{"compound": "Mo at the Σ11 (113)[1-10] symmetric tilt grain boundary in fcc Rh", "system": "one solute atom per 0.84 nm²", "method": "RPBE", "remark": "only its sign in r2SCAN was checked against measurements", "effect of solute on work of separation, per solute atom, Rice-Wang (positive = cohesion-enhancing, negative = embrittling), ground-state solute site on either fracture surface [eV]": -0.06}
{"compound": "bare molybdenum(110)", "system": "HfCl4 adsorbed on a full inhibitor layer of aniline (bound by aniline → C6H6N* + ½ H2; 2.6 per nm²), less one molecule per cell,, supercell area of 1.54 nm²", "method": "transition-state theory on r2SCAN+rVV10", "remark": "not checked against measurements; with estimated vibrations", "Arrhenius activation energy for molecular desorption (250 °C) [eV]": 2.79, "log10 of the desorption prefactor of the molecularly adsorbed species in s⁻¹ at 250 °C": 17.1, "common logarithm of k_des in s⁻¹ for the molecularly adsorbed species leaving intact at 150 °C": -16.2, "common logarithm of k_des in s⁻¹ for the molecularly adsorbed species leaving intact at 250 °C": -9.8, "common logarithm of k_des in s⁻¹ for the molecularly adsorbed species leaving intact at 350 °C": -5.5}